Calculations on Hg3Se2S in Cc with r2SCAN + SOC (remark: The undoped crystal's own electrons and holes change the coefficient by 10 μV/K or more up to 10¹⁹ per cm³ at 300 K, up to 10²⁰ at 600 K and up to 10²⁰ at 900 K, and the second set's often at heavier doping and lower temperature too. Those values, of which some even have their sign reversed, hang on the gap, and on giving electrons and holes the same relaxation time. r2SCAN can close a real gap. HSE06 gives these bands no gap) yield a Seebeck coefficient along the maximum-conductivity direction at zero doping and T = 300 K of -48 μV K⁻¹, a Seebeck coefficient along the maximum-conductivity direction at zero doping and T = 600 K of -39 μV K⁻¹, a Seebeck coefficient along the maximum-conductivity direction at zero doping and T = 900 K of -31 μV K⁻¹, an intrinsic thermopower along the second most conductive direction at 300 K of -54 μV K⁻¹, an intrinsic thermopower along the second most conductive direction at 600 K of -43 μV K⁻¹ and an intrinsic thermopower along the second most conductive direction at 900 K of -34 μV K⁻¹. With r2SCAN+rVV10, we obtain for K2SiP2 in Ibam (at T = 300 K) a median v_g of heat-carrying phonons along the κ_max direction of 3.5 km/s and a median lifetime of heat-carrying phonons along the direction of highest thermal conductivity of 3.2 ps. With r2SCAN meta-GGA, we obtain for Sr2Ge in Fm-3m (at T = 300 K) a cubic anharmonic force as a percentage of the harmonic force at classical thermal displacements of 20, a 4ph percentage of the scattering rate of heat-carrying modes of 7 and a percent of lattice heat conduction due to interband phonon tunneling of 4. With r2SCAN meta-GGA, we obtain for Mg2ZnSb2 in P3m1 an average on-site IFC (Mg) of 56 N/m, an average on-site IFC (Zn) of 53 N/m and an average on-site IFC (Sb) of 89 N/m. With r2SCAN+U, we obtain for Sr4CoNbO8 in Cmmm (at T = 300 K) a lattice heat conductivity of 6.7 W m⁻¹ K⁻¹, a lattice thermal conductivity κ_pure of isotopically pure material of 6.7 W m⁻¹ K⁻¹, a polycrystalline lattice thermal conductivity (100 nm grain size) of 4.3 W m⁻¹ K⁻¹, a lattice heat diffusivity of 2.7 mm²/s, a ρc_v of 2.49 MJ/(m³ K) and a specific-heat-weighted anharmonic phonon linewidth in percent of frequency of 1.9. With r2SCAN + SOC, we obtain for HgCdSe2 in Cm (remark: The undoped crystal's own electrons and holes change the coefficient by 10 μV/K or more up to 10¹⁹ per cm³ at 300 K, up to 10¹⁹ at 600 K and up to 10²⁰ at 900 K, and the second set's often at heavier doping and lower temperature too. Those values, of which some even have their sign reversed, hang on the gap, and on giving electrons and holes the same relaxation time. r2SCAN usually makes a gap too narrow. HSE06 gives these bands a gap of 0.54 eV) a σ/τ at zero doping and T = 300 K of 0.17 ×10¹⁸ per Ω m s, a σ/τ at zero doping and T = 600 K of 0.79 ×10¹⁸ per Ω m s and a σ/τ at zero doping and T = 900 K of 1.7 ×10¹⁸ per Ω m s. Calculations on YIn(PO4)2 in I-4m2 with r2SCAN meta-GGA yield a Fröhlich α (electrons) of 2.25, an E_b (electron polaron) of 153 meV, a m*_pol (electron) of 0.84 m₀, a hole Fröhlich parameter α_h of 5.70 and a mean longitudinal optical phonon energy of 66 meV. Calculations on Ti6CN in P-31c with r2SCAN meta-GGA yield an average on-site IFC (Ti) of 173 N/m, an average on-site IFC (C) of 225 N/m and an average on-site IFC (N) of 233 N/m.